Task: estimate the harmonic transition-state theory on RPBE//rev-vdW-DF2 result for the surface reaction CH₃C(C)C(CH)O_ads → CH₃C(C)CO_ads + CH_ads over Ru(0001).
Answer: log10 of the forward rate constant in s⁻¹ (200 °C) 8.1, log10 of the forward rate constant in s⁻¹ (300 °C) 9.0, log10 of the forward rate constant in s⁻¹ (400 °C) 9.6 and log10 of the backward rate constant in s⁻¹ (300 °C, per site at unit coverages) 5.5